When the rhombohedral Na2SiTeO6(0001) surface [R3, No. 146] is calculated with r2SCAN+rVV10, the surface energy is 0.54 J/m². When the tetragonal TiPt5Al(1 1 2) surface [P4/mmm, No. 123] is calculated with r2SCAN, the surface energy is 1.95 J/m².